Calculations on Nb₆Si₂BC [#12] with DFT-PBEsol yield a formation energy per atom of -0.68 eV atom⁻¹. In experiments on TiS2 (hexagonal, P-3m1), the formation enthalpy is -1.406 eV/atom (298 K). With RPA@r²SCAN, we obtain for TiS₂ (titanium disulfide) [#194] a formation energy per atom of -1.34 eV atom⁻¹. In the lab, CoSi2 (Fm-3m) shows a formation enthalpy of -24.6 kcal/mol, or -0.356 eV/atom (298 K). Calculations on CoSi₂ (cobalt disilicide) [#58] with MACE-MPA-0 (machine-learned potential) yield a formation energy per atom of -0.21 eV atom⁻¹. Calculations on Ti2Fe2In [P4/mbm] with AM05 (remark: doubtful: it includes the strain energy of another functional's geometry) yield a formation energy per atom of -0.15 eV atom⁻¹. Calculations on Ta₅C₆ [#65] with BLYP (remark: doubtful: it includes the strain energy of another functional's geometry) yield a formation energy per atom of -0.27 eV atom⁻¹. Calculations on rocksalt lutetium bismuthide [#225] with vdW-DF2 yield a formation energy per atom of -0.66 eV atom⁻¹. With MACE-MPA-0 (machine-learned potential), we obtain for Ti3AuIn2 [P4/mmm] a formation energy per atom of -0.23 eV atom⁻¹. Calculations on Y₂Zr₂Rh₃ [#166] with DFT-r2SCAN yield a formation energy per atom of -0.79 eV atom⁻¹. With DFT-HSE06, we obtain for HfCo6Ge6 [P6/mmm] (remark: doubtful: it includes the strain energy of another functional's geometry) a formation energy per atom of -0.06 eV atom⁻¹. Calculations on YNiIn [P63/mmc] with DFT-r2SCAN yield a formation energy per atom of -0.47 eV atom⁻¹. Calculations on YMn₂O₆ [#162] with TPSS (remark: doubtful: it includes the strain energy of another functional's geometry) yield a formation energy per atom of -2.18 eV atom⁻¹. Calculations on ScSiNO₂ [#74] with DFT-PBEsol yield a formation energy per atom of -2.40 eV atom⁻¹.